Computed values

HSE06 on r²SCAN geometries predicts that an O atom (bonded to 3 In at 2.08 to 2.14 Å) in amorphous form of InGaZnO4 (pristine, quenched model 2) (remark: such values missed their lab check; a learned potential made the glass) has a quadrupole coupling C_Q of ¹⁷O of 5.21 MHz.
PBEsol gives the band of the Ge-B stretch of BH2 bonded to two Ge (mixed with the skeletal bend at Ge bonded to B, Ge and two Si; the lower in wavenumber of 2 such; one mode per cell) at the reacting site after the step BH3(g) + H* → BH2* + H2(g) (at a surface Ge atom next to Ge) on H-capped (001) face of silicon with 2×1 periodicity (2.4 nm² supercell) (remark: the product may have lower forms) a harmonic wavenumber of 371 cm-1.
r²SCAN+rVV10//rev-vdW-DF2 predicts that the net deposition reaction MoF5 (g) + 13⁄4 SiH3Cl (g) -> MoSi2 (s) + 5⁄4 SiF4 (g) + 13⁄4 H2 (g) + 13⁄4 HCl (g) (remark: this method missed its lab check, putting depositions too far uphill) has an electronic reaction energy of -5.34 eV, a reaction free energy with each gas at 1 bar (200 °C) of -6.89 eV, a reaction free energy with each gas at 1 bar (300 °C) of -7.19 eV and a reaction free energy with each gas at 1 bar (400 °C) of -7.49 eV.
rev-vdW-DF2 gives parallel-stacked 4-layer MoS2 with an AbA BcB AbA BcB sequence (site letters run upward, cations lowercase and anions uppercase, doped between two symmetric gate electrodes, Fermi statistics at 300 K, nuclei fixed) (remark: not checked against measurements) a share of the carriers on layer 1 from the bottom with 0.3×10¹³ electrons per cm² of 0.17, a share of the carriers on layer 2 from the bottom with 0.3×10¹³ electrons per cm² of 0.29, a share of the carriers on layer 3 from the bottom with 0.3×10¹³ electrons per cm² of 0.40, a share of the carriers on layer 4 from the bottom with 0.3×10¹³ electrons per cm² of 0.14, a share of the carriers on layer 1 from the bottom with 1×10¹³ electrons per cm² of 0.20 and a share of the carriers on layer 2 from the bottom with 1×10¹³ electrons per cm² of 0.28.
r²SCAN+rVV10 gives a free-standing (111) film of 2 cation layers cut from cubic P-43m ZrO2 (bare) (remark: not checked against measurements; the film left that phase as it relaxed, and what it became depends on the search) an excess energy per surface area (mean of both faces, relative to the crystal) of 1.330 J/m², an energy relative to the bulk monoclinic (P21/c) phase of 1024.5 meV per cation and a magnitude of the difference between its faces' vacuum levels of 0.00 eV.
HSE06 on r²SCAN+rVV10 geometries predicts that the (11-20) 180° domain wall in wurtzite SiC (armchair inversion domain boundary, -4% biaxial strain perpendicular to the c axis) (remark: not checked against measurements; small changes of the gap are unreliable) has a calculated band gap (of a single domain, on the supercell's k-mesh) of 2.6 eV, a calculated band gap (with the walls, on the supercell's k-mesh) of 2.8 eV, a valence band edge relative to a single domain's of -0.07 eV and a conduction band edge relative to a single domain's of 0.17 eV.
RPBE predicts that a Si dangling bond (backed by three Si, a model of the Pb1 centre) near the interface of (001) silicon with a SiO2 overlayer (0.6 Å into the Si from interface 2, total charge 0, reaction: Si-H + NH3 → Si-NH2 + H2) (remark: one path at one site in one model; an end point may not be fully relaxed; the path dips below its start; not checked against measurements) has an energy of the initial state relative to the neutral passivated site alone and NH3 in the gas of 1.76 eV.
ωB97M-V//ωB97X-D3(BJ) predicts that the gas-phase addition of HCHO to RuO4 to form RuO2(HCOO)(OH) (remark: not checked against measurements) has a reaction enthalpy at 298 K of -325.0 kJ/mol, a Gibbs energy of reaction at 100 °C and 1 bar of -274.7 kJ/mol, a Gibbs energy of reaction at 200 °C and 1 bar of -261.1 kJ/mol, a Gibbs energy of reaction at 300 °C and 1 bar of -247.6 kJ/mol and a Gibbs energy of reaction at 400 °C and 1 bar of -234.4 kJ/mol.
HSE06 predicts that the Ru_Al defect in α-alumina (total spin moment of 0 μB in the -1 charge state and 1 μB in the -2 charge state) (remark: one charge is never the lowest (negative U); from an extrapolated curve; such barriers missed their lab check, and real ones can be far lower) has a Marcus capture barrier (electron capture at charge -1) of 0.29 eV.
r²SCAN+rVV10 predicts that the etch step (*O)3SiCl + H2O(g) → (*O)2SiCl(OH) + *OH (H2O breaking the Si-O back bond) on α-cristobalite SiO2(101) surface with 4.9 single silanols/nm² (1.63 nm² supercell) (remark: not checked against measurements) has an adsorption energy before reaction (negative if bound) of -0.67 eV, a reaction energy (from the separated reactants to the product) of -0.11 eV and a reaction energy (from the separated reactants to the product, at the best site found) of -0.20 eV.
r²SCAN-D4/SMD//B3LYP-D4 with no outer waters predicts that the aqueous conversion of [Zn(H2PO2)(H2O)5]⁺ (octahedral, singlet, ligand bound by 1 O) to [Zn(H2PO2)(H2O)4]⁺ (trigonal bipyramidal, singlet, ligand bound by 1 O) (balanced by liquid water; ligand, in any protonation state: hypophosphite) (remark: not checked against measurements) has a standard Gibbs energy change at 25 °C of 11.8 kJ/mol.
transition-state theory on optB88-vdW//r²SCAN+rVV10 gives butylamine adsorbed on amorphous HfO2 surface with an OH density of 6.7 nm⁻² (lateral cell area 1.19 nm², under 10 Pa of gas) (remark: not checked against measurements; one patch of a glass that a learned potential made) a log10 of the equilibrium fractional coverage by the intact molecule, ignoring reactions (250 °C) of -0.6.
r2SCAN gives an In atom (bonded to 5 O; 3.70 Å from the defect) at an O vacancy holding one H (charge +1; as H on metal; the missing O was bonded to 1 In, 2 Ga and 1 Zn; nearest metals Ga at 1.8 Å, Ga at 2.1 Å, In at 2.2 Å, Zn at 2.4 Å and Zn at 3.6 Å) in amorphous indium gallium zinc oxide with an atomic ratio of In:Ga:Zn = 1:2:1 (remark: not checked against measurements; a learned potential made the glass; without the cell's charged background, about 0.2 eV higher per unit of positive charge; with the core hole its sign may differ) an initial-state In 1s binding-energy shift (relative to its element's mean in the defect-free film) of 0.04 eV and an initial-state In 1s binding-energy shift (relative to the same atom without the defect) of 0.00 eV.
LAK on r²SCAN geometries predicts that an In atom (bonded to 6 O at 2.12 to 2.28 Å) in amorphous In2O3 (defect-free, quenched sample 4) (remark: such values missed their lab check, which had only other elements; a learned potential made the glass) has a quadrupole coupling C_Q of ¹¹⁵In of -141 MHz.
r2SCAN predicts that the Ru_Nb defect in ζ-niobium pentoxide has a Bader charge of the Ru atom (defect charge -3) of 1.57 e.
HSE06 on r²SCAN+rVV10 geometries predicts that zinc blende GaN with La on 16.7% of the cation sites (stress-free, one quasi-random Ga40La8N48 cell) (remark: this method missed its lab check) has a calculated band gap (counting any defect levels) of 2.5 eV.
r2SCAN gives a periodically ordered alloy containing 1 Mg_Ge per 16 Ge lattice sites in germanium (Fd-3m, No. 227) (neutral Ge15Mg supercell, space group F-43m, (111)[11-2] shear, all other stress components relaxed) a strain energy (at 21% shear strain) of 77.8 meV/atom, a strain energy (at 24.5% shear strain) of 102.1 meV/atom, a strain energy (at 25.8% shear strain) of 111.4 meV/atom, a strain energy (at 28% shear strain) of 126.8 meV/atom and a strain energy (at 31.5% shear strain) of 151.1 meV/atom.
PBE0-D3(BJ)//ωB97X-D3(BJ) predicts that the gas-phase ion-pair formation e⁻ + Si(NHMe) → Si⁻ + NHMe⁺ (rearranged) + e⁻ (remark: not checked against measurements) has a thermochemical threshold energy at 0 K of 8.76 eV.
rev-vdW-DF2 predicts that adsorbed CH3CH2C on Ru(10-11) (remark: this method missed its lab check) has a formation energy (against CH4(g) and H2(g)) of 0.96 eV.
r²SCAN ΔSCF on r²SCAN+rVV10 geometries predicts that a Cl atom (bonded to Si of the surface; one of 2 alike) of reacted SOCl2 (split into OS (on Ni and Si) and 2 × Cl (on Si)) on bare NiSi(010), in the setting Pnma, whose b is the shortest axis (coverage 0.89 per nm²) (remark: not checked against measurements; the thin slab distorts; the surface is metastable, as it has a lower form; other products may be lower) has a core-level Cl 2p3/2 binding-energy shift (relative to Cl bonded to S in gaseous SOCl2, after adding the adsorbate-free surface's work function) of -3.28 eV, an initial-state part of the Cl 2p3/2 shift (relative to Cl bonded to S in gaseous SOCl2, after adding the adsorbate-free surface's work function) of -1.09 eV and a final-state (screening) part of the Cl 2p3/2 shift (relative to Cl bonded to S in gaseous SOCl2, after adding the adsorbate-free surface's work function) of -2.19 eV.
r2SCAN predicts that an O atom (neighbours Zn at 1.93 Å (which has 4 O), In at 2.09 Å (5 O), In at 2.23 Å (6 O); H at 2.02 Å; 2.02 Å from the defect) with the most spin in its sphere at interstitial H (charge 0; as H on metal; nearest metals Zn at 1.8 Å, Ga at 2.2 Å, In at 2.5 Å, Ga at 3.2 Å and Ga at 3.4 Å) in amorphous In-Ga-Zn oxide (In:Ga:Zn = 2:3:1) (remark: a learned potential made the glass; the structure isn't a minimum in HSE06; this form is never the stable one in HSE06) has an isotropic ¹⁷O hyperfine coupling of -82.0 MHz, a principal ¹⁷O hyperfine value (smallest in size) of -28.0 MHz, a principal ¹⁷O hyperfine value (middle in size) of -31.0 MHz and a principal ¹⁷O hyperfine value (largest in size) of -188 MHz.
transition-state theory on r²SCAN+rVV10 predicts that an Ir adatom on Ag(111) (remark: this method missed its lab check on barriers; only a scale, as the barrier is under 3 kT) has a rate per path of hopping in the easiest direction (25 °C) of 4.1e+11 s⁻¹, a rate per path of hopping in the easiest direction (100 °C) of 5.3e+11 s⁻¹, a rate per path of hopping in the easiest direction (250 °C) of 7.3e+11 s⁻¹ and a rate per path of hopping in the easiest direction (400 °C) of 8.7e+11 s⁻¹.
LAK + Boltzmann transport with a constant relaxation time gives Chevrel phase InMo6S8 (cell and coordinates from the r²SCAN meta-GGA) (remark: the same calculation in r2SCAN missed its lab check on Hall coefficients for a constant mean free path; the mean Hall coefficient's sign depends on the scattering that is assumed) an ordinary weak-field Hall coefficient at 295 K (negative if electron-like) (field along a) of 1.42 ×10⁻¹⁰ m³/C, an ordinary weak-field Hall coefficient at 295 K (negative if electron-like) (field along c) of 10.1 ×10⁻¹⁰ m³/C and an ordinary weak-field Hall coefficient at 295 K (negative if electron-like) (averaged over directions) of 4.31 ×10⁻¹⁰ m³/C.
r²SCAN+rVV10 predicts that the band of the antisymmetric N-H stretch of weakly hydrogen-bonded NH2 bonded to Al and Hf (one mode per cell) at the reacting site after the step N-H* + Hf(NEtMe)4 → N-Hf(NEtMe)3* + HNEtMe on AlN(10-10) fully covered with Al–NH2 and N–H groups (one adsorbate per top-layer Al or N) (0.9 nm² supercell) (remark: not checked against measurements; noisy force constants; the product may have lower forms) has an infrared intensity (per cell, field normal to the surface) of 1.1 km/mol.